First-principles data

Q: What does DFT (r2SCAN) give for Mn2FeRu (space group No. 123)?
A: The maximum on-site magnetic moment is 3.63 Bohr magnetons, the volume magnetization μ_0M is 0.72 T, the magnitude of the spin polarisation P at the Fermi energy is 47 % and the energy gain of the FM state over the most stable alternative spin configuration is -215 meV per magnetic atom.

Task: estimate the DFT (r2SCAN) result for LiMn2Ga (space group No. 225).
Answer: maximum on-site magnetic moment 3.96 Bohr magnetons, volume magnetization μ_0M 0.00 T, magnitude of the spin polarisation P at the Fermi energy 0.00 % and energy gain of the FM state over the most stable alternative spin configuration -169.4 meV per magnetic atom

Task: estimate the r2SCAN+U result for AgCo2O4 (space group C2/m).
Answer: maximum on-site magnetic moment 0.56 Bohr magnetons, volume magnetization μ_0M 0.17 T, magnitude of the spin polarisation P at the Fermi energy 88 % and energy gain of the FM state over the most stable alternative spin configuration 4 meV per magnetic atom

Task: estimate the r2SCAN+rVV10 result for In2CrTe4 (space group No. 164) (remark: the magnetic order is undecided).
Answer: maximum on-site magnetic moment 3.73 Bohr magnetons, volume magnetization μ_0M 0.00 T, magnitude of the spin polarisation P at the Fermi energy 0.00 % and energy gain of the FM state over the most stable alternative spin configuration -1 meV per magnetic atom

Task: estimate the DFT (r2SCAN) result for Au2ScRuO6 (space group No. 51) (remark: the magnetic order is undecided).
Answer: maximum on-site magnetic moment 0.64 Bohr magnetons, volume magnetization μ_0M 0.09 T, magnitude of the spin polarisation P at the Fermi energy 91 % and energy gain of the FM state over the most stable alternative spin configuration 0.0 meV per magnetic atom

Task: estimate the DFT (r2SCAN) result for Cr2NiIn (space group No. 12).
Answer: maximum on-site magnetic moment 2.94 Bohr magnetons, volume magnetization μ_0M 0.02 T and magnitude of the spin polarisation P at the Fermi energy 15 %

Q: What does DFT (r2SCAN) give for La2CoN2 (space group I4/mmm) (remark: the magnetic order is undecided)?
A: The maximum on-site magnetic moment is 1.50 Bohr magnetons, the volume magnetization μ_0M is 0.00 T, the magnitude of the spin polarisation P at the Fermi energy is 0.00 % and the energy gain of the FM state over the most stable alternative spin configuration is -1.1 meV per magnetic atom.

Task: estimate the DFT (r2SCAN) result for Mn2Pd3S6 (space group No. 164).
Answer: maximum on-site magnetic moment 4.16 Bohr magnetons, volume magnetization μ_0M 0.00 T and energy gain of the FM state over the most stable alternative spin configuration -64 meV per magnetic atom

Task: estimate the DFT (r2SCAN) result for NiSc2Ti3N6 (space group No. 12) (remark: the magnetic order is undecided).
Answer: maximum on-site magnetic moment 0.82 Bohr magnetons, volume magnetization μ_0M 0.08 T, magnitude of the spin polarisation P at the Fermi energy 38 % and energy gain of the FM state over the most stable alternative spin configuration 0.0 meV per magnetic atom

Task: estimate the r2SCAN+rVV10 result for Cu4(SO4)Se (space group P-1).
Answer: maximum on-site magnetic moment 0.71 Bohr magnetons, volume magnetization μ_0M 0.01 T, magnitude of the spin polarisation P at the Fermi energy 20 % and energy gain of the FM state over the most stable alternative spin configuration -9 meV per magnetic atom

Q: What does r2SCAN+U give for Sr16Ti9Tc7O48 (space group No. 225)?
A: The maximum on-site magnetic moment is 1.55 Bohr magnetons, the volume magnetization μ_0M is 0.04 T and the energy gain of the FM state over the most stable alternative spin configuration is -104 meV per magnetic atom.

Task: estimate the DFT (r2SCAN) result for CuMgAuO2 (space group Amm2).
Answer: maximum on-site magnetic moment 0.60 Bohr magnetons, volume magnetization μ_0M 0.02 T and magnitude of the spin polarisation P at the Fermi energy 3 %

Q: What does DFT (r2SCAN) give for Li7CrN4 (space group No. 215)?
A: The maximum on-site magnetic moment is 0.86 Bohr magnetons, the volume magnetization μ_0M is 0.11 T, the magnitude of the spin polarisation P at the Fermi energy is 100 % and the energy gain of the FM state over the most stable alternative spin configuration is 39 meV per magnetic atom.

Task: estimate the DFT (r2SCAN) result for LiCo2Al (space group No. 139).
Answer: maximum on-site magnetic moment 1.39 Bohr magnetons, volume magnetization μ_0M 0.63 T and magnitude of the spin polarisation P at the Fermi energy 0.00 %

Q: What does DFT (r2SCAN) give for Sc2V2SnGe (space group No. 107)?
A: The maximum on-site magnetic moment is 2.01 Bohr magnetons, the volume magnetization μ_0M is 0.00 T, the magnitude of the spin polarisation P at the Fermi energy is 0.00 % and the energy gain of the FM state over the most stable alternative spin configuration is -243 meV per magnetic atom.

Task: estimate the r2SCAN+U result for BaLaYMnO6 (space group No. 4).
Answer: maximum on-site magnetic moment 2.61 Bohr magnetons, volume magnetization μ_0M 0.00 T and energy gain of the FM state over the most stable alternative spin configuration -4.1 meV per magnetic atom

Task: estimate the DFT (r2SCAN) result for Hf3Ti4Fe16Cu (space group No. 215).
Answer: maximum on-site magnetic moment 2.53 Bohr magnetons, volume magnetization μ_0M 0.99 T and magnitude of the spin polarisation P at the Fermi energy 11 %

Q: What does r2SCAN+rVV10 give for InNbTe3 (space group No. 143) (remark: the magnetic order is undecided)?
A: The maximum on-site magnetic moment is 0.62 Bohr magnetons, the volume magnetization μ_0M is 0.05 T, the magnitude of the spin polarisation P at the Fermi energy is 22 % and the energy gain of the FM state over the most stable alternative spin configuration is 0.0 meV per magnetic atom.

Q: What does r2SCAN+U+rVV10 give for MnWO4(SeO3) (space group No. 2)?
A: The maximum on-site magnetic moment is 2.61 Bohr magnetons, the volume magnetization μ_0M is 0.00 T and the energy gain of the FM state over the most stable alternative spin configuration is -7 meV per magnetic atom.

Task: estimate the DFT (r2SCAN) result for La4Mn3AlSi4B12 (space group C222).
Answer: maximum on-site magnetic moment 3.49 Bohr magnetons, volume magnetization μ_0M 0.00 T, magnitude of the spin polarisation P at the Fermi energy 0.00 % and energy gain of the FM state over the most stable alternative spin configuration -92 meV per magnetic atom

Task: estimate the r2SCAN+rVV10 result for CoTiW2S6 (space group Cmcm).
Answer: maximum on-site magnetic moment 1.71 Bohr magnetons and energy gain of the FM state over the most stable alternative spin configuration -73 meV per magnetic atom

Task: estimate the DFT (r2SCAN) result for thiospinel CoRh2S4 (space group No. 227).
Answer: maximum on-site magnetic moment 2.13 Bohr magnetons, volume magnetization μ_0M 0.00 T and energy gain of the FM state over the most stable alternative spin configuration -98 meV per magnetic atom

Q: What does DFT (r2SCAN) give for NbMnAs (space group Pnma)?
A: The maximum on-site magnetic moment is 2.94 Bohr magnetons, the volume magnetization μ_0M is 0.00 T, the magnitude of the spin polarisation P at the Fermi energy is 0.00 % and the energy gain of the FM state over the most stable alternative spin configuration is -50 meV per magnetic atom.

Q: What does DFT (r2SCAN) give for VCu2Zn (space group No. 123)?
A: The maximum on-site magnetic moment is 1.50 Bohr magnetons, the volume magnetization μ_0M is 0.00 T, the magnitude of the spin polarisation P at the Fermi energy is 0.00 % and the energy gain of the FM state over the most stable alternative spin configuration is -144 meV per magnetic atom.